DFT results

With r²SCAN+rVV10, we obtain for the band of the Si-O stretch of O bonded to three La and Si (mixed with the rock of CH3 bonded to Si; skeletal bend at La bonded to six O; the lower in wavenumber of 2 such; one mode per cell) at the reacting site after the step SiMe3(NMe2) → SiMe3* + NMe2* on bare La2O3(0001) in its hexagonal phase (A_cell = 1.2 nm²) (remark: not checked against measurements; the product may have lower forms) an infrared intensity per cell for polarization perpendicular to the surface of 4.3 km/mol. Calculations on the band of the bend of OH bonded to Si (mixed with the Si-O stretch of OH bonded to Si; motion of the slab's own bonds; 2 modes per cell) at the reacting site before the step O-H* + MoCl5 → O-MoCl4* + HCl on α-cristobalite SiO2(101) surface with 4.9 single silanol groups per nm² (A_cell = 1.6 nm²) with DFT (PBEsol) (remark: not checked against measurements) yield an infrared intensity per cell for polarization perpendicular to the surface of 23 km/mol. With DFT (PBEsol), we obtain for the band of the rock of NH2 bonded to Si (3 modes per cell) at the reacting site after the step N-H* + MoO2Cl2 → N-MoO2Cl* + HCl on Si(100)-(2×1) with coadsorbed NH2 and H (one pair per dimer, all NH2 along one edge of the dimer row) (A_cell = 1.2 nm²) (remark: not checked against measurements; the product may have lower forms; rough, from few k-points) an absolute IR intensity A per cell (E ∥ surface, both directions summed) of 190 km/mol. With DFT (PBEsol), we obtain for the band of the Ga-O stretch of OH bonded to Ga (mixed with the bend of OH bonded to two Zn; the lower in wavenumber of 2 such; 2 modes per cell) at the reacting site before the step O-H* + WF6 → O-WF5* + HF on amorphous InGaZnO4 with a surface OH density of 6.9 nm⁻² (A_cell = 1.2 nm²) (remark: not checked against measurements; one small patch, and a learned potential made the glass) an infrared intensity per cell for polarization perpendicular to the surface of 31 km/mol.